Crystal; Functional; Remark; Result
AgGaTe2(110) [I-42d] covered by AgInSe2(110) [I-42d]; r2SCAN+rVV10; -; "work of separation W_sep 0.87 J/m^2; shortest interatomic distance across the interface 2.43 Å; interfacial dipole step Δ_dip 0.20 eV"
Ca2Ge(011) [Pnma] covered by V(110) [Im-3m]; r2SCAN+rVV10; this method failed a lab check: work of separation; ideal work of separation 2.08 J/m^2